First-principles data

With r²SCAN, we obtain for monoclinic Sc6SiAs2Se3 (C2/m) a real relative permittivity (n² − k²) at 633 nm of 6.5 and an absorptive part ε_2 of the complex permittivity for 633 nm light of 10. With r²SCAN, we obtain for tetragonal SrPtAuSn2 (P4/nmm) a real relative permittivity (n² − k²) at 633 nm of -8.7 and an absorptive part ε_2 of the complex permittivity for 633 nm light of 18. With r²SCAN, we obtain for orthorhombic Ti2NbRh5 (Pbam) a real relative permittivity (n² − k²) at 633 nm of 9.1 and an absorptive part ε_2 of the complex permittivity for 633 nm light of 31. With r²SCAN, we obtain for orthorhombic Y6Rh2Sn (Immm) a real relative permittivity (n² − k²) at 633 nm of 1.5 and an absorptive part ε_2 of the complex permittivity for 633 nm light of 19. With r²SCAN, we obtain for tetragonal Zr3Mn2Ag (P4/mmm) a real relative permittivity (n² − k²) at 633 nm of -5.7 and an absorptive part ε_2 of the complex permittivity for 633 nm light of 20. With r²SCAN, we obtain for cubic TaRuRhAl (F-43m) a real relative permittivity (n² − k²) at 633 nm of 19 and an absorptive part ε_2 of the complex permittivity for 633 nm light of 15. With r²SCAN, we obtain for monoclinic Ca2NiGe2 (C2/m) a real relative permittivity (n² − k²) at 633 nm of 5.0 and an absorptive part ε_2 of the complex permittivity for 633 nm light of 16. With r²SCAN, we obtain for tetragonal Ba2PdZn7 (P-4m2) a real relative permittivity (n² − k²) at 633 nm of -12 and an absorptive part ε_2 of the complex permittivity for 633 nm light of 13. Calculations on cubic La12Ni6Si (Im-3) with r²SCAN yield a real relative permittivity (n² − k²) at 633 nm of -4.5 and an absorptive part ε_2 of the complex permittivity for 633 nm light of 17. Calculations on tetragonal Sr2Zn4Sn3Ge (P-4m2) with r²SCAN yield a real relative permittivity (n² − k²) at 633 nm of 12 and an absorptive part ε_2 of the complex permittivity for 633 nm light of 24. With r²SCAN, we obtain for tetragonal CuAgAu2 (I4/mmm) a real relative permittivity (n² − k²) at 633 nm of -11 and an absorptive part ε_2 of the complex permittivity for 633 nm light of 4.1. Calculations on monoclinic Sc6P3Se2S (C2/m) with r²SCAN yield a real relative permittivity (n² − k²) at 633 nm of 5.1 and an absorptive part ε_2 of the complex permittivity for 633 nm light of 4.8.